Formula; Symmetry; Theory; Result
orthorhombic RbSO3F; Pnma; hybrid DFT (HSE06); "computed min. direct gap 7.35 eV; computed band-gap energy (incl. SOC) 7.35 eV"
tetragonal Sr2MnPt3As4; P-4m2; DFT (r2SCAN); "n(Mn 3d) per atom summed over filled states 5.5; occupied Mn 3d band centre relative to E_F -3.40 eV; n(Pt 5d) per atom summed over filled states 9.0; occupied Pt 5d band centre relative to E_F -3.67 eV; n(As 4s) per atom summed over filled states 1.7; occupied As 4s band centre relative to E_F -11.53 eV"
tetragonal LaNiRhSnP; P4/nmm; DFT (r2SCAN); "n(P 3p) per atom summed over filled states 3.6; occupied P 3p band centre relative to E_F -4.50 eV"
orthorhombic RbTlAu2I4; I222; r²SCAN shifted to the HSE06 gap + spin-orbit coupling; "threshold energy for direct absorption of 1 per micrometer 2.94 eV; computed excess of the optical onset over the energy gap 0.16 eV; threshold energy for direct absorption of 10 per micrometer 3.32 eV; 589 nm absorption coefficient due to k-conserving transitions 0.00 per μm; maximum theoretical PV efficiency for a 0.5-micrometer-thick absorber (direct absorption only) 5.2 %"
trigonal RbSrBiBr6; P-31c; r²SCAN+rVV10; average volume per atom 39.6 Å³/atom
SrCa3IrO6; C2; DFT (r2SCAN); "m_e* at 5° from c 4.8 m_e; effective mass of electrons at an angle of 5° to the normal of the (100) plane 30 m_e"
tetragonal CaLa2Sn2; P4/mbm; DFT (r2SCAN); "Ca 3d partial density of states at the Fermi level per eV per Ca atom 0.20; La 5d partial density of states at the Fermi level per eV per La atom 0.63; La 4f partial density of states at the Fermi level per eV per La atom 0.048; Sn 5s partial density of states at the Fermi level per eV per Sn atom 0.006; Sn 5p partial density of states at the Fermi level per eV per Sn atom 0.13"
trigonal KLiUBr6; P-31c; r²SCAN+U; "distance between the nearest lithium and bromine atoms 2.78 Å; distance between the nearest uranium and bromine atoms 2.79 Å; distance between the nearest potassium and bromine atoms 3.29 Å"
As2Se2S; C2/m; r²SCAN+rVV10; "linear pressure coefficient of E_g 1.0 meV/GPa; computed change in band gap per unit volumetric strain -0.02 eV; computed dE_g^dir/d ln V 1.20 eV; bulk modulus of elasticity 20.0 GPa"
monoclinic Na2MgHfO4; P2/m; DFT (r2SCAN); "n(Hf 5d) per atom summed over filled states 1.8; hafnium 5d band centre (filled states only, valence band top at zero) -2.98 eV; n(O 2p) per atom summed over filled states 5.2; oxygen 2p band centre (filled states only, valence band top at zero) -1.72 eV"
ScIrPtAl; F-43m; DFT (r2SCAN); "real permittivity ε′ at 633 nm -4.8; dielectric loss factor ε″ at 633 nm wavelength 13"
monoclinic La4CoSn2; P21/m; DFT (r2SCAN); C46 11.3 GPa
orthorhombic Eu2O2(CO3); Cmcm; DFT (r2SCAN); "distance between the nearest carbon and oxygen atoms 1.28 Å; distance between the nearest europium and oxygen atoms 2.30 Å"
orthorhombic SrMg6Ni6; Immm; DFT (r2SCAN); "shortest Ni–Ni distance 2.57 Å; distance between the nearest magnesium and nickel atoms 2.61 Å; distance between the nearest strontium and magnesium atoms 2.97 Å"
TbNi4Cd; F-43m; DFT (r2SCAN); average volume per atom 14.1 Å³/atom
double perovskite La2CoFeO6; R-3; r²SCAN+U; "ab-plane hole mass 1.0 m_e; m_h* (∥ c) 1.0 m_e"
Ga2BiSb; I-42d; r²SCAN+rVV10; "occupied Bi 6p band centre relative to E_F -2.94 eV; n(Sb 5s) per atom summed over filled states 1.4; occupied Sb 5s band centre relative to E_F -9.89 eV; n(Sb 5p) per atom summed over filled states 3.3; occupied Sb 5p band centre relative to E_F -3.32 eV"
Y5PtBi2; Pnma; r²SCAN+rVV10; "saturation magnetisation μ_0M_s 0.060 T; electron spin polarisation at ε_F 22 %"
orthorhombic BaTm2NiO5; Pnma; r²SCAN+U; "n(Ba 5p) per atom summed over filled states 5.8; barium 5p band centre (filled states only, valence band top at zero) -11.31 eV; n(Tm 5d) per atom summed over filled states 1.3; thulium 5d band centre (filled states only, valence band top at zero) -3.14 eV; n(Ni 3d) per atom summed over filled states 8.2; nickel 3d band centre (filled states only, valence band top at zero) -3.14 eV"
orthorhombic RbAg2CuSe2; Pnnm; r²SCAN+rVV10; "electron effective mass along c 0.36 m_e; electron effective mass along [010] 0.87 m_e; m_e*[100] 2.8 m_e"
Al4VO7; Cmcm; r²SCAN+U; "d ln M/d ln V 0.04; bulk modulus of elasticity 126 GPa"
orthorhombic Hf3Zr2Mn; Cmmm; DFT (r2SCAN); "absorption cross section per unit volume of a small sphere in water from 400 to 700 nm 12 μm²/μm³; absorption cross section per unit volume of a small sphere in water from 700 to 1350 nm 4.5 μm²/μm³"
hexagonal Co2TiSn; P63/mmc; DFT (r2SCAN); "real permittivity ε′ at 633 nm 8.5; dielectric loss factor ε″ at 633 nm wavelength 27"
monoclinic LaAlGe2O7; P21/c; DFT (r2SCAN); "unsigned quadrupole coupling constant (QCC) of Al 5.39 MHz; highest zero-field quadrupole resonance frequency of the Al nuclei 1.56 MHz"